Calculated properties

CaGaO (space group P4/nmm), constrained to the CaGaN lattice by BLYP => theoretical VBM–CBM gap 0.00 eV
disodium telluride (space group Fm-3m), -0.8% uniaxial deformation along [110] by WC => theoretical VBM–CBM gap 2.02 eV